Computed values

According to r²SCAN+rVV10, the (11-1) facet of BaAuSbTe3 [P2_1/m] (outermost layer Te, subsurface Ba) has a surface energy of 0.4 J/m². According to r²SCAN, the (01-12) facet of Ca2Pd3In [R-3m] (outermost layer half a plane of PdIn, subsurface Ca) has a surface energy of 1.0 J/m².